Calculated properties

FeNi₂Pd₂Zr [Imm2] by LAK (remark: doubtful: it includes the strain energy of another functional's geometry) -> enthalpy of mixing ΔH_mix from the F-43m end members ZrFeNi₄ and ZrFePd₄ 2.837 meV/atom